Computed values

chlorine impurity at the CSL Σ9 (221)[1-10] symmetric tilt boundary in fcc copper, 0.77 nm² per solute atom; r²SCAN (remark: not checked against measurements); segregation energy to the free surface, referenced to a substitutional solute in bulk Cu, without solute migration to another surface site after cleavage (negative favours segregation): -3.66 eV